First-principles data

[DFT-PBE] Ba4ScNbSe8 [C2/m]: mean first-shell distance at the Ba site = 3.478 Å